First-principles data

Compound; System; Functional; Remark; Log10 of the reaction probability per collision from the gas (300 °C)
bond-breaking step RhCl(PF₃)₂* → Rh(PF₃)₂* + Cl* on aluminum-precovered rhodium (211), 5.6 Al nm⁻²; 1.78 nm² of surface per periodic cell; harmonic transition-state theory on r²SCAN+rVV10//rev-vdW-DF2; "the same calculation in rev-vdW-DF2 missed its lab check on clean surfaces' barriers; the slab's lower magnetic state isn't used; may be too fast, as any rise to the separated fragments isn't counted"; 0.0